Calculated properties

According to r2SCAN, a substitutional Ge impurity neighboring a Si self-interstitial in diamond cubic Si [Fd3̄m, #227] (spin-polarized, total moment 1 μB at charge state +1 and 0 μB at charge state 0, not the lowest-energy structure but a metastable one at charge state 0) (remark: one charge is never the lowest (negative U); it has rearranged away from the named sites; this method missed its lab check) has a charge-state transition level (+/0) referenced to the VBM of 0.47 eV and a charge-state transition level (+/0) under the CBM of 0.30 eV.

According to optB86b-vdW on r2SCAN geometries, substitutional Be on the Ir site in IrO₂ [P4₂/mnm, #136] (chemical potentials bounded by the elemental phases or spontaneous vacancy formation, competing compounds not considered) (remark: not checked against measurements) has a solution energy of Be under Ir-rich conditions, relative to bulk Be of -2.57 eV and a solution energy of Be under O-rich conditions, relative to bulk Be of -5.41 eV.

According to HSE06 on r2SCAN+rVV10 geometries, non-polar orthorhombic (Pbcn) HfO2 with Y on 6.25% of the cation sites and H on 3.12% of the anion sites (stress-free, one quasi-random Hf30Y2O62H2 cell) (remark: not checked against measurements) has a total energy relative to the ferroelectric orthorhombic phase (Pca21) of 20.3 meV per formula unit.

According to DLPNO-CCSD(T)/CBS//B3LYP-D4 plus ωB97M-V/SMD solvation, H₃O⁺-promoted hydrolysis of the Ge–O bond of the SiGe oxide model cluster Ge(OH)₃-OSiH₃ in water (no extra explicit H2O, [etchant] = 1 M, associative mechanism) (remark: this method missed its lab check; the vibrations don't confirm a saddle; with so few waters the separated reactants lie too high, so the etchant seems too reactive) has a Gibbs free energy change ΔG on going from the separated reactants to the second TS (Ge–O scission) at 25 °C of 48.3 kJ mol⁻¹.

At the r2SCAN+rVV10 level, the reaction NH3(g) + Cl* → NH2* + HCl(g) (exchange with a surface group; the molecule's H atom bonds to the surface group's Cl atom, and the rest of the molecule stays on the surface) at a surface In atom on otherwise clean (112̄0)-oriented InN surface (neighbouring N site occupied by H, cell area 1.40 nm²) (remark: not checked against measurements; the reference surface relaxed to a lower form; the surface rearranged as it relaxed) shows an E_ads before reaction (negative = bound) of -1.76 eV and a reaction energy ΔE, separated reactants → separated products of 1.32 eV.

At the RPBE-D3(0) on r2SCAN+rVV10 geometries level, one N atom on freestanding graphene with a single-ring hole passivated by 6 H atoms, one on each rim atom (remark: r2SCAN+rVV10 missed the one such barrier measured; bonds of the sheet break open; partly strain, at r2SCAN+rVV10's lattice constant) shows a penetration barrier through the sheet from the landing site of 0.63 eV, an energy at the translocation transition state referenced to the gas-phase atom of -1.14 eV, a transition-state energy for crossing the sheet vs. ½ N₂ of 3.89 eV and a TS energy for passing through the layer relative to the pristine-layer adatom of -0.48 eV.

According to r2SCAN with semicore states, an O atom (bonded to 1 In and 3 Zn at 1.97 to 2.10 Å) in amorphous In-Zn mixed oxide with a molar In-to-Zn ratio of 1:5 (sample 6, generated by quenching, no defect introduced) (remark: such values missed their lab check; a learned potential made the glass) has a C_Q(¹⁷O) of 2.57 MHz.

According to binary-encounter-Bethe (BEB) theory on G0W0 levels//ωB97X-D3(BJ), gaseous SnCl3(NSi2H6) (name: trichloro(disilylamido)tin) (remark: not checked against measurements) has a total electron-impact ionization cross section at 100 eV of 22.4 Å², a total electron-impact ionization cross section at 200 eV of 17.0 Å², a total electron-impact ionization cross section at 500 eV of 9.63 Å² and a total electron-impact ionization cross section at 1000 eV of 5.74 Å².

According to one-shot HSE06 on r2SCAN+rVV10 orbitals and geometries, a freestanding (0001)-oriented film of wurtzite AlN (P63mc, 7 cation layers thick) (2 × 2, OH⁻ and H⁺ adsorbed on the positive and negative faces respectively, 3 of each per cell, 1 La for Al per 33 Å² cell in the middle layers) (remark: not checked against measurements; sensitive to the arrangement of H; the k-mesh can miss a band edge) has an ionization energy at the positive polar face of 5.57 eV, an IE of the P⁻ face of 3.93 eV, an electron affinity of the positive polar surface of 2.46 eV, an electron affinity of the negative polar surface of 0.82 eV and a calculated energy gap (counting any surface states) of 3.11 eV.

According to PBE0-D3(BJ) on r2SCAN+rVV10 geometries, the reaction In-O + NH3 → In-NH2 + H-O of one molecule with one In-O bond in non-crystalline InGaZnO₄ (averaged over 3 representative bonds) (remark: the same calculation in r2SCAN+rVV10 missed its lab check on reaction energies; a learned potential made the glass; the search is unsure in glasses with a metal; at some sites the attacked bond doesn't fully break) has a reaction energy relative to the gas-phase molecule and the pristine glass (negative = exothermic) of 1.48 eV.

At the r2SCAN level, substitutional Sb on the N site in 2H-AlN (spin-polarized, total moment 1 μB at charge state +5 and 0 μB at charge state +4, not the lowest-energy structure but a metastable one at charge state +4) (remark: one charge is never the lowest (negative U); the spin is unsure; an unsure charge correction) shows a mass-weighted structural difference ΔQ = (Σ m_i ΔR_i²)^½ between charge states +5 and +4 of 7.65 amu^½ Å and a peak atomic displacement for the +5/+4 charge-state pair of 0.72 Å.

According to HSE06, substitutional N on the O site neighboring substitutional Si on the La site in hexagonal La₂O₃ (charge +3, spin 1/2, on the O site with 4 La at a mean 2.39 Å, about C1 symmetry, nucleus: La with 7 O at 2.33 to 2.80 Å and 1 N at 3.01 Å, 3.01 Å from the atom with the most spin) (remark: the isotropic part lacks core polarization) has a principal ¹³⁹La hyperfine coupling of smallest magnitude of -12.2 MHz, an intermediate-magnitude principal value of the HFC tensor A(¹³⁹La) of -17.2 MHz and a largest-magnitude principal value of the HFC tensor A(¹³⁹La) of -22.6 MHz.